the reaction CH3C(CH)O* → CH3C(C)O* + H* on Mo(321) / r²SCAN+rVV10//rev-vdW-DF2 (remark: the same calculation in rev-vdW-DF2 missed its lab check) / energy barrier for the surface reaction from the adsorbed initial state 0.31 eV
reaction Ru(acac)3* → Ru(CH3C(O)CHC(CH2)O)(acac)2* + H* on Ru(0001) precovered with 7.5 H per nm², 1.59 nm² cell, acac: acetylacetonate / RPBE//rev-vdW-DF2 (remark: the reactant is unbound in this method, so this means little) / energy barrier for the surface reaction from the adsorbed initial state 0.26 eV
the reaction SiClOH* → OH* + SiCl* on Si-terminated hexagonal MoSi2(10-11) / r²SCAN+rVV10//rev-vdW-DF2 (remark: the same calculation in rev-vdW-DF2 missed its lab check) / energy barrier for the surface reaction from the adsorbed initial state 0.24 eV
the reaction CF3C(O)CC(CF3)O* → CC(CF3)O* + CF3CO* on Ir(111) / rev-vdW-DF2 (remark: this method missed its lab check) / energy barrier for the surface reaction from the adsorbed initial state 0.61 eV
C6H6* → cyclo[CCHCHCHCHCH]* + H* on the Rh(111) surface / rev-vdW-DF2 (remark: this method missed its lab check) / energy barrier for the surface reaction from the adsorbed initial state 1.13 eV / transition-state energy referenced to the vapour-phase reactant -1.27 eV
SiCl2I(ads) → SiCl2(ads) + I(ads) on C54-TiSi2(131) (Si/Ti termination, a < b < c) / rev-vdW-DF2 (remark: this method missed its lab check) / energy barrier for the surface reaction from the adsorbed initial state 0.54 eV